Simulation summary

With HSE06, we obtain for a regular germanium-germanium bond close to the Ge(001)/nitrided GeO$_{2}$ interface (1.1 Å into the Ge from interface 2, at a site bonded to 3 Ge + 1 N) (remark: one site in one model; its rebonding leaves an atom further out short of a bond) a total spin magnetization in charge state +1 of 1 Bohr magnetons, a shortest distance across the site, Ge-Ge (charge state +1) of 4.22 Å and a Hirshfeld spin population of the most spin-polarized atom, Ge, charge state +1 of 0.38 Bohr magnetons.

With a mean-field microkinetic model on r2SCAN+rVV10//rev-vdW-DF2 (worse than guessing on published processes), we obtain for thermal ALD of Cu on the (111) surface of Cu from Cu(P(CH$_{3}$)$_{3}$)(C5H5), then O$_{3}$ (doses: 10 Pa for 2 s then 100 Pa for 10 s, with 5 s purges) (remark: this model missed its lab check; the growth of metal is probably false, as such processes give oxides; the precursor already loosens a ligand as it lands; the model has no sink for the precursor's carbon, so any that stays limits growth; no sign that the precursor is stable; saturation is unsure, as dense layers rebuild the surface) an atomic layer deposition window, upper temperature (scanned 50–400 °C) of 400 °C.

Calculations on heavily doped InGaZnO$_{4}$ (R3m) in which 1.4×10²¹ strontium atoms per cm³ replace 11.1% of the zinc atoms (Ga/Zn layer-ordered crystal, periodic neutral dopants, pristine r2SCAN cell, no SOC) with HSE06 on r2SCAN geometries (remark: not checked against measurements) yield a shift of the valence band maximum on doping, referenced to the host atomic cores of -0.069 eV, a remaining spectral weight at the top of the valence band of 83 %, a proportion of the VBM wavefunction residing on Sr of 0.6 %, a shift of the conduction band minimum on doping, referenced to the host atomic cores of 0.075 eV, a spectral weight retained by the conduction band edge of 95 % and a Sr character at the bottom of the conduction band of 0.5 %.

With LAK with a full core hole on r2SCAN geometries, we obtain for an O atom (neighbours Ga at 1.85 Å (which has 5 O), In at 2.10 Å (5 O), In at 2.15 Å (6 O), Zn at 2.38 Å (5 O)) in amorphous In-Ga-Zn oxide (In:Ga:Zn = 1:1:2) (defect-free, quenched sample 5, 1 eV broadening, energy scale calibrated to ZnO's measured peak) (remark: such values missed their lab check; a learned potential made the glass) an O K-edge absorption onset at a cross section of 0.25 Mb of 532.20 eV, an O K-edge XAS centroid (528–548 eV) of 538.37 eV, a 1st peak energy in O K-XANES (of 3 peaks) of 534.6 eV, an energy position of oxygen K-edge XANES peak 2 of 3 of 537.1 eV and an O K-edge XANES peak position (peak 3 of 3) of 539.4 eV.

With HSE06 on r2SCAN geometries, we obtain for an O atom (bonded to 1 In and 2 Ga; 2.74 Å from the defect) at an O vacancy (charge 0; the missing O was bonded to 2 In and 2 Ga; nearest metals Ga at 1.7 Å, Ga at 1.8 Å, In at 2.0 Å, In at 2.4 Å and In at 3.5 Å) in In-Ga-Zn oxide (amorphous, 3:2:1 metal atomic ratio) (remark: such values missed their lab check; a learned potential made the glass; includes a lasting rearrangement of the glass) a ¹⁷O quadrupolar coupling constant C_Q of 5.03 MHz.

Calculations on Ga adatom on a freestanding 2H-WS$_{2}$ monolayer with r2SCAN+rVV10 yield a most stable charge state for E$_{F}$ at midgap of 1 e.

Calculations on an ordered monolayer of the thiol C10H5F17S (R-SH → RS* + ½ H2, R = 1H,1H,2H,2H-perfluorodecyl) on bare Rh(111) surface (coverage 3.22 molecules nm⁻², 2 per surface cell) with rev-vdW-DF2 yield a number of gauche defects in the tails of 0 per cell, an average number of bonds between adsorbate and surface, N$_{b}$ of 3 per molecule and an average adsorbate–substrate bond length d(S–Rh) of 2.49 Å.

Calculations on the etch reaction MgO(s) + 2 HCl(g) + NMe3(g) → MgCl2(NMe3)(g) + H2O(g) of MgO (bulk) (space group Fm-3m) with ωB97M-V//r2SCAN+rVV10 (remark: only r2SCAN+rVV10 has a lab check's verdict) yield an energy change of the overall reaction per etched atom of 0.07 eV.

With ωB97M-V//r2SCAN+rVV10, we obtain for the etch step (*O)SiF3 + HF(g) + NH3(g) → *OH + NH3(g) + SiF4(g) (HF breaking the last Si-O back bond, with NH3 as the proton's relay; once the site has reacted with 2 HF) on amorphous SiO$_{2}$ surface with an OH density of 4.1 nm⁻² (initial bond lengths at one Si site: Si–F 1.57, 1.57, 1.57 Å, Si–O 1.59 Å, cell area 1.45 nm²) (remark: not checked against measurements; a proton is already shared or passed in the adsorbed state; a structure isn't fully relaxed; one patch of a glass that a learned potential made; one site of one small amorphous model; the surface is metastable, as it has a lower form) a pre-reaction coadsorption energy of both molecules, negative when bound of -1.57 eV.

With DD-PBE0 on HSE06 geometries, we obtain for a Si interstitial adjacent to Bi at a substitutional site in Si (charge 0, spin 1/2, about Cs symmetry, nucleus: Si with 4 Si at 2.29 to 2.36 Å, 3.69 Å from the atom with the most spin, mean of 2 alike) (remark: the isotropic part lacks core polarization) a Fermi-contact hyperfine coupling a for silicon-29 of -33.7 MHz and a silicon-29 dipolar hyperfine coupling constant (A∥ − A$_{iso}$)/2 of -1.55 MHz.

With ωB97M-V//ωB97X-D3(BJ), we obtain for gaseous LaCl3(CO) (name: carbonyltrichlorolanthanum) a Cl 3p component of the MO emptied upon vertical ionization of 96 % and a root-mean-square (RMS) radius of the orbital from which the electron is removed in vertical ionization of 2.7 Å.

Calculations on aqueous [Zr(C6H5O7)(OH)2(H2O)2]⁻ (capped octahedral, singlet, ligand bound by 1 alcohol O and 2 carboxyl O, protonated at carboxyl O; ligand, in any protonation state: citrate) with ωB97M-V/SMD//B3LYP-D4 with 12 explicit outer waters yield a summed IAO partial charge of the outer waters of -0.22 e.

With ωB97X-D3(BJ), we obtain for the product complex of the gas-phase protolysis Ni(EtCp)2 + HI → Ni(EtCp)I + EtCpH (triplet; EtCpH: 1-ethylcyclopentadiene) an entropy relative to the separated reactants at 298 K and 1 bar of -136.3 J/(mol K), a net Hirshfeld charge on the first reactant moiety of 0.27 e and a N$_{α}$ − N$_{β}$ on the first reactant fragment of 1.88.

Calculations on F⁻ attack on an InF$_{2}$(H$_{2}$O)-OIn(OH)$_{2}$(H$_{2}$O) cluster representing In$_{2}$O$_{3}$ with In–O bond rupture in aqueous medium (pathway other than the lowest located, new ligand first coordinates at the metal center, 3 additional waters treated explicitly, 1 molar etchant) with r2SCAN-D4/SMD//B3LYP-D4 (remark: this method missed its lab check; the metal has fewer neighbors than in many solids, so may react far more easily than its film; the metal may hold too few waters; ωB97M-V's barriers on metals are below measured ones; forms with a further bridge, which can be much lower, were left out) yield an activation free energy at 25 °C (largest rise from the reactants or any earlier minimum) of 58.4 kJ/mol.

With LAK on r2SCAN geometries, we obtain for an O atom (bonded to 2 In, 1 Ga and 1 Zn at 1.87 to 2.21 Å) in In-Ga-Zn oxide (amorphous, 2:1:3 metal atomic ratio) (undefected host, quenched structure no. 3) (remark: such values missed their lab check; a learned potential made the glass; the sign means little, as η is near 1) a ¹⁷O quadrupolar coupling constant C_Q of 1.67 MHz.

With PBEsol, we obtain for a single Cu adatom on Pd-substituted Al(111) (Pd in 1/4 of the top layer) (remark: the same calculation in r2SCAN+rVV10 missed its lab check on metal adatoms; a lower site may have been missed; the adatom is metastable, as it's lower once it enters or rearranges the surface; the adatom is partly embedded, or the surface buckles under it; probably depends on the cell's size; the added element's arrangement is assumed) an energy of adsorption from the free atom (negative for stable adsorption) of -3.725 eV.

Calculations on Ca on Al's site next to Li on Al's site in wurtzite AlN (space group P63mc) (charge -2, spin 1/2, about Cs symmetry, nucleus: N with 4 Al at 1.86 to 1.92 Å, 2.81 Å from the atom with the most spin, mean of 2 alike) with PBEsol on HSE06 geometries yield a ¹⁴N Fermi contact hyperfine constant of 1.75 MHz, a ¹⁴N anisotropic hyperfine constant b (A∥ = a + 2b) of 2.02 MHz, a ¹⁴N quadrupole coupling constant e²qQ/h of -0.31 MHz and a Voronoi spin population of the atom of 0.035 electrons.

Calculations on the surface reaction COOH_ads → CO$_{2}$_ads + H_ads on HfN(100), Hf/N termination with rev-vdW-DF2 yield a transition-state O–H bond length for the bond being broken of 1.32 Å, a magnitude of the imaginary frequency at the transition state in the rigid-slab approximation of 1357 cm-1, a net Bader charge of the adsorbate at the transition state of -1.37 e and a ZPE correction to E$_{a}$,fwd of -0.21 eV.

With PBEsol ΔSCF on r2SCAN geometries, we obtain for an added Al atom (bonded to 4 O at 1.78 to 1.82 Å; 3.1 Å into the orthorhombic Hf0.5Zr0.5O2 from the electrode's outer plane that the polarization points away from) at Al on Zr's site (3.1 Å into the orthorhombic Hf0.5Zr0.5O2 from the electrode's outer plane that the polarization points away from) in a stack of orthorhombic Hf0.5Zr0.5O2 between TiN(111) electrodes with 5.6 more O per nm² (remark: atoms' shifts narrowly missed their lab check; one small model of the interface; the oxide has a head-to-head domain wall; the oxide's binding energies are probably too high) an Al 2p BE (vs. E$_{F}$, calibrated to one measured line) of 75.19 eV.

With rev-vdW-DF2//r2SCAN+rVV10, we obtain for the reaction Ta-N-H* + Si2Cl6 → Ta-N-Si(SiCl3)Cl2* + HCl (next cycle's ligand exchange; following N-H* + TaCl5 → N-TaCl4* + HCl and then N-TaCl4* + NH3 → N-TaCl3(NH2)* + HCl and then N-TaCl3(NH2)* + NH3 → N-TaCl2(NH2)2* + HCl and then N-TaCl2(NH2)2* + NH3 → N-TaCl(NH2)3* + HCl and then N-TaCl(NH2)3* + NH3 → N-Ta(NH2)4* + HCl; the grafted Ta is bonded to one NH of the surface; SiCl3 = trichlorosilyl) on β-Si$_{3}$N$_{4}$(0001) surface with 6.0 NH$_{2}$/nm² and 6.0 NH/nm² (periodic cell with a 1.50 nm² cross section) (remark: not checked against measurements) an adsorption energy E$_{ads}$ of the reactant (negative = exothermic) of -1.47 eV.

Calculations on cleavage on the (01-12) plane of SiC (space group P6$_{3}$mc) (4H polytype, a corrugated cut whose sides interlock by 0.10 Å, with C outermost on one side and Si on the other) with PBEsol on rescaled r2SCAN geometries (remark: not checked against measurements; may be of another magnetic state) yield a maximum traction under rigid separation (estimated at the r2SCAN peak-traction opening) of 67.7 GPa.

Calculations on wurtzite AlN with Sr on 8.33% of the cation sites and Ge on 8.33% of the cation sites (stress-free, one quasi-random Al40Sr4Ge4N48 cell, uniform polarization reversal through the layered hexagonal structure) with r2SCAN (remark: not checked against measurements) yield a polarisation switching barrier of 332.6 meV per formula unit, a relative energy of the reversed state (initial state = 0, dopants not redistributed) of 5.3 meV per formula unit and a c-axis spontaneous polarization, half the polarization change on switching of 130.0 μC cm⁻².

With rev-vdW-DF2, we obtain for the reaction Ti(N(CH3)2)3(Cp)* + H* → Ti(N(CH3)2)2(Cp)* + HN(CH3)2* on N/Ti-terminated TiN(100) (remark: this method missed its lab check) an E$_{TS}$ − E$_{IS}$, with the reactants adsorbed separately as the initial state of 1.43 eV.

Calculations on substitutional Ta on the Hf site adjacent to substitutional Lu on the Hf site in monoclinic HfO$_{2}$ (space group P2$_{1}$/c) (charge -1, spin 1/2, about C1 symmetry, nucleus: Ta with 7 O at 2.00 to 2.24 Å, part of the defect and with the most spin) with DD-PBE0 on HSE06 geometries (remark: transition-metal guests' couplings missed their lab check; the orbital term is left out, and may be large; the isotropic part lacks core polarization) yield an anisotropic hf constant b(¹⁸¹Ta) (defined by A∥ = a + 2b) of -70.4 MHz.